DFT results

r²SCAN run on P substituting for Mo at the tetragonal MoSi2(110)/Ti-terminated TiN(111) coincidence interface, most energetically favourable site, 1 impurity atom per 0.71 nm², cell matching 4:9, misorientation 0.1°, strain on TiN 0.9%/0.6% (remark: an idealized interface, with no sites tried inside the TiN) finished: shortest P-Si distance from the solute = 2.28 Å, shortest P-Ti distance from the solute = 2.66 Å, shortest P-Mo distance from the solute = 2.81 Å, Bader charge of the P solute = -1.27 e, Hirshfeld magnetic moment of the P solute = 0.00 μB, Voronoi volume of the P solute = 14.7 Å³
r²SCAN run on P_W substitutional defect at the (112) symmetric [1-10]-tilt grain boundary in C11b WSi2, most stable site, solute coverage of 1 atom per 0.82 nm² finished: shortest P-Si distance from the solute = 2.41 Å, shortest P-W distance from the solute = 2.50 Å, Voronoi volume of the P solute = 15.9 Å³